First-principles data

formula  symmetry  case  method  remark  result
TiSi<sub>2</sub>  Cmcm  Si self-interstitial (Si<sub>i</sub>), in an open site, not as a dumbbell, lowest such form found  RPBE + dilute-defect thermodynamics with r²SCAN vibrations  not checked against measurements  log10 c<sub>eq</sub> (per lattice site) at 400 °C, stoichiometric composition -27.5; log₁₀ of the thermal-equilibrium defect concentration per lattice site at 400 °C for an 0.2 at.% Si excess -25.7; log₁₀ of the thermal-equilibrium defect concentration per lattice site at 400 °C for an 0.2 at.% Ti excess -31.0
AuAl  P2<sub>1</sub>/m  Al self-interstitial (Al<sub>i</sub>), Al-Al dumbbell on Al's site, oriented about ⟨010⟩, cell with β = 92°  PBEsol + dilute-defect thermodynamics with r²SCAN vibrations  not checked against measurements  log10 c<sub>eq</sub> (per lattice site) at 400 °C, stoichiometric composition -13.9; log₁₀ of the thermal-equilibrium defect concentration per lattice site at 400 °C for an 0.2 at.% Al excess -11.9; log₁₀ of the thermal-equilibrium defect concentration per lattice site at 400 °C for an 0.2 at.% Au excess -16.0
Al<sub>3</sub>Zr  I4/mmm  Zr_Al–Al_i defect pair, lowest such form found, D023 structure  r²SCAN + dilute-defect thermodynamics with r²SCAN vibrations  not checked against measurements  log10 c<sub>eq</sub> (per lattice site) at 400 °C, stoichiometric composition -25.8; log₁₀ of the thermal-equilibrium defect concentration per lattice site at 400 °C for an 0.2 at.% Al excess -34.4; log₁₀ of the thermal-equilibrium defect concentration per lattice site at 400 °C for an 0.2 at.% Zr excess -18.8
Al<sub>6</sub>Re  Cmcm  Re self-interstitial (Re<sub>i</sub>), Re-Al dumbbell on Al's site, lowest such form found  PBEsol + dilute-defect thermodynamics with r²SCAN vibrations  not checked against measurements  log10 c<sub>eq</sub> (per lattice site) at 400 °C, stoichiometric composition -17.6; log₁₀ of the thermal-equilibrium defect concentration per lattice site at 400 °C for an 0.2 at.% Al excess -24.5; log₁₀ of the thermal-equilibrium defect concentration per lattice site at 400 °C for an 0.2 at.% Re excess -9.9
Re<sub>2</sub>Al  I4/mmm  Re antisite on the Al site (Re<sub>Al</sub>)  RPBE + dilute-defect thermodynamics with r²SCAN vibrations  not checked against measurements  log10 c<sub>eq</sub> (per lattice site) at 400 °C, stoichiometric composition -9.5; log₁₀ of the thermal-equilibrium defect concentration per lattice site at 400 °C for an 0.2 at.% Al excess -16.3; log₁₀ of the thermal-equilibrium defect concentration per lattice site at 400 °C for an 0.2 at.% Re excess -2.7
CoSi  P2<sub>1</sub>3  Si antisite on the Co site (Si<sub>Co</sub>)  RPBE + dilute-defect thermodynamics with r²SCAN vibrations  not checked against measurements; the vibrations' electronic state is unsure  log10 c<sub>eq</sub> (per lattice site) at 400 °C, stoichiometric composition -24.4; log₁₀ of the thermal-equilibrium defect concentration per lattice site at 400 °C for an 0.2 at.% Co excess -30.0; log₁₀ of the thermal-equilibrium defect concentration per lattice site at 400 °C for an 0.2 at.% Si excess -13.3
Rh2Si  Pnma  interstitial Rh, Rh-Rh dumbbell on Rh's site, oriented about ⟨010⟩  PBEsol + dilute-defect thermodynamics with r²SCAN vibrations  not checked against measurements  log10 c<sub>eq</sub> (per lattice site) at 400 °C, stoichiometric composition -29.1; log₁₀ of the thermal-equilibrium defect concentration per lattice site at 400 °C for an 0.2 at.% Rh excess -26.1; log₁₀ of the thermal-equilibrium defect concentration per lattice site at 400 °C for an 0.2 at.% Si excess -33.9
Al<sub>3</sub>Li  Pm-3m  Al self-interstitial (Al<sub>i</sub>), in an open site, not as a dumbbell, lowest such form found  r²SCAN + dilute-defect thermodynamics with r²SCAN vibrations  not checked against measurements  log10 c<sub>eq</sub> (per lattice site) at 400 °C, stoichiometric composition -17.0; log₁₀ of the thermal-equilibrium defect concentration per lattice site at 400 °C for an 0.2 at.% Al excess -17.0; log₁₀ of the thermal-equilibrium defect concentration per lattice site at 400 °C for an 0.2 at.% Li excess -17.0